Simulation summary

Within DFT-LDA, Cu4Sn2S2Te3Se in P1 (remark: doubtful: it includes the strain energy of another functional's geometry) is found to have a mixing enthalpy with respect to Cmc21 Cu2SnSSe2 and Cmc21 Cu2SnSTe2 of 4.718 meV atom⁻¹.